DFT results

Formula & Theory & Remark & Activation energy relative to the separately adsorbed reactants [eV] \\
\hline
the reaction Zr(N(CH3)2)3(Cp)* + H* → Zr(N(CH3)2)2(Cp)* + HN(CH3)2* on Al-terminated D023-ZrAl3(110) & RPBE//rev-vdW-DF2 & the saddle is only one stage's, and another may be higher; DFT didn't follow the whole path & 1.31 \\